Computed values

Ni3CoSi4 [R3, No. 146], +3% biaxial strain in the (11-20) plane by DFT (PBEsol) => atomic volume 11 A^3/atom